[RPBE] Ru (elemental ruthenium) (P6_3/mmc), ordered alloy with Ag substituting for 1 of 16 Ru atoms, Ru15Ag (P-6m2), uncharged cell: average lattice constant a (per host unit cell) = 2.746 Å, mean c lattice constant per host cell = 4.344 Å